Simulation summary

Crystal	Space group	Functional	Result
YPS4	C2/m, no. 12	r2SCAN+rVV10 shifted to the HSE06 gap	long-wavelength refractive index 2.26; electronic dielectric constant 5.10; RI at 589 nm 2.37; Δn(λ → ∞) 0.123; optical birefringence at 589 nm 0.144; direct absorption edge (α = 1 μm⁻¹) 3.04 eV
ScZrTe3	C2/m, no. 12	r2SCAN+rVV10	density of states at the Fermi level 0.49 per eV per atom
Sc11Mg9Rh4	Cmmm, no. 65	r2SCAN	orbital-resolved DOS at EF for Sc 3d (eV⁻¹ per Sc atom) 1.10; orbital-resolved DOS at EF for Rh 4d (eV⁻¹ per Rh atom) 0.26
Mn2Pd8In	C2/m, no. 12	r2SCAN	46 component of the elastic stiffness tensor in Voigt notation -1.6 GPa
La6RhBr10	P-1, no. 2	r2SCAN+rVV10	effective mass mn* for electrons 14° away from the c axis 2.6 m₀; conduction-band effective mass at 14° from [1−10] 6.0 m₀; conduction-band effective mass at 17° from [111] 8.9 m₀
La2CeCuS5	Cmc21, no. 36	r2SCAN	magnetic moment per atom 0.10 μB per atom
V3Cr2	I4/mmm, no. 139	r2SCAN	mean Bader effective charge QB of V 0.33 e; mean Bader effective charge QB of Cr -0.50 e
LiMg2RuH7	P63/mmc, no. 194	r2SCAN	elastic shear modulus 41.4 GPa; Young's modulus 101 GPa; Poisson's coefficient ν 0.21; mass density 2.71 g/cc; bulk modulus 58.3 GPa; universal anisotropic index 0.13
Cu2PO4	P-1, no. 2	HSE06	computed energy gap 1.06 eV
ordered Hf0.25Zr0.75	Pmmn, no. 59	r2SCAN	volume-normalized absorption cross section of a small nanosphere in water (400–700 nm) 11 μm²/μm³; volume-normalized absorption cross section of a small nanosphere in water (700–1350 nm) 3.8 μm²/μm³
Sc4PtGaO	Cmcm, no. 63	r2SCAN	mean Bader effective charge QB of Sc 1.57 e; mean Bader effective charge QB of Pt -2.64 e; mean Bader effective charge QB of Ga -2.13 e; mean Bader effective charge QB of O -1.51 e
La3CuO6	P2/m, no. 10	r2SCAN	hydrostatic pressure coefficient of the energy gap 13.0 meV/GPa; computed volume deformation potential of the band gap aV -1.64 eV; computed direct-gap volume deformation potential aV -1.75 eV; bulk modulus 126 GPa
TlZnCrF6	P312, no. 149	HSE06	computed direct band gap 5.36 eV; computed band gap in the presence of spin-orbit coupling 5.12 eV
C8H7O9Tb	P-1, no. 2	r2SCAN+rVV10	11 component of the elastic stiffness tensor in Voigt notation 72.5 GPa; 12 component of the elastic stiffness tensor in Voigt notation 19.9 GPa; 13 component of the elastic stiffness tensor in Voigt notation 17.3 GPa; 22 component of the elastic stiffness tensor in Voigt notation 79.8 GPa; 23 component of the elastic stiffness tensor in Voigt notation 45.1 GPa; 33 component of the elastic stiffness tensor in Voigt notation 67.2 GPa
Ag2In	I4/mmm, no. 139	r2SCAN	Drude plasma energy ħΩ_p 8.31 eV; RMS Fermi velocity 13.9 ×10⁵ m/s; resistivity–mean free path product (ρλ) 10.3 ×10⁻¹⁶ Ω m²; lowest free-carrier plasma energy 8.02 eV; largest principal plasma frequency 8.44 eV; figure of merit ρλ along the optimal transport axis 9.77 ×10⁻¹⁶ Ω m²
EuMn2O5	Pbam, no. 55	HSE06	computed direct band gap 2.19 eV
Y3IrIn3Ge2	P-62m, no. 189	r2SCAN	orbital-resolved DOS at EF for Y 4d (eV⁻¹ per Y atom) 0.42; orbital-resolved DOS at EF for Ir 5d (eV⁻¹ per Ir atom) 0.16; orbital-resolved DOS at EF for In 5s (eV⁻¹ per In atom) 0.011; orbital-resolved DOS at EF for In 5p (eV⁻¹ per In atom) 0.12; orbital-resolved DOS at EF for Ge 4s (eV⁻¹ per Ge atom) 0.012; orbital-resolved DOS at EF for Ge 4p (eV⁻¹ per Ge atom) 0.066
Ag8In2Ga3	P2/m, no. 10	r2SCAN	density of states at the Fermi level 0.29 per eV per atom
La11Pt4Ga9	Cmmm, no. 65	r2SCAN	Drude plasma energy ħΩ_p 2.57 eV; RMS Fermi velocity 3.47 ×10⁵ m/s; resistivity–mean free path product (ρλ) 27.9 ×10⁻¹⁶ Ω m²; lowest free-carrier plasma energy 1.42 eV; largest principal plasma frequency 3.80 eV; figure of merit ρλ along the optimal transport axis 13.7 ×10⁻¹⁶ Ω m²
Sr8Sc	I4/mmm, no. 139	r2SCAN	mean Bader effective charge QB of Sr 0.33 e; mean Bader effective charge QB of Sc -2.64 e
ordered Rb0.2Na0.8Br	C2/m, no. 12	r2SCAN+SOC	r²SCAN energy gap with spin-orbit interaction 4.72 eV
CsBaTiF6	Imma, no. 74	HSE06	computed direct band gap 3.18 eV
CuSnAs2	I-42d, no. 122	r2SCAN	formation energy per atom -0.04 eV atom⁻¹
PdCuGe	C2/m	r2SCAN	spectral width of the indefinite-permittivity range 0.00 eV; average interband dielectric loss factor ε″ over the 800–2500 nm band 44